Simulation summary

Formula, Symmetry, System, Functional, Remark, Electron effective mass [m₀], measured
Pb2Ti3O8, C2/m, -, GGA-PBEsol, -, 1.28, -
Sc2Ge2O7, "C2/m, monoclinic", under 9 GPa, GLLB-SC, -, 0.57, -
Ba3SrFe2O9, "P-3m1, trigonal", -, r²SCAN, doubtful, 3.06, -
GaB3NPAs2, "Cm, monoclinic", -, HSE, -, 0.40, -
γ-N, -, -, rVV10, -, 1.28, -
NaAg2AlBr6, "Fm-3m, cubic", -, MS-B86bl, -, 0.37, -
wolframite-type ScTaO4, -, uniaxially strained by +1.2% along [010], r²SCAN, doubtful, 1.54, -
InScCl6, C2, -, rev-vdW-DF2, -, 1.17, -
GeS2, "P42/nmc, tetragonal", under 2 GPa, r2SCAN+D3(BJ), -, 0.23, -
Ga4Al3InAs6Sb2, Cm, -, HSE, -, 0.09, -
rhombohedral Al4C3, "R-3m, rhombohedral", [1-100]–[11-20] shear strain: +3.6%, r²SCAN, doubtful, 0.34, -
C20H10N4O2, "P-1, triclinic", -, HSE06+D3(BJ), -, 1.97, -
Na3BiAs6Se12, P-3, -, r2SCAN+rVV10, -, 0.31, -
Cu2ZnCdGa2S6, "P1, triclinic", "+2.4% (001) biaxial strain, out-of-plane dimension fixed", DFT-LDA, -, 0.10, -
MoSe2, "P-6m2, hexagonal", under 1.5 GPa, rev-vdW-DF2, -, 0.61, MoSe2 (P63/mmc): electron mass = 0.8 m_e (monolayer)
MgLi2SiTe4, I-42m, -, vdW-DF-cx, -, 0.34, -